{"compound": "H/Si(001)-(2×1) (fully covered apart from the reacting sites)", "system": "band of the twist of SiH2 bonded to two Si (mixed with the rock of SiH3 bonded to Si; wag of SiH2 bonded to two Si; one mode per cell) at the reacting site after the step Si2H6(g) → Si2H5* + H* (at the two atoms of one dimer (bare Si and bare Si)), 2.4 nm² cell", "method": "PBEsol", "remark": "the product may have lower forms", "harmonic wavenumber [cm^-1]": 633}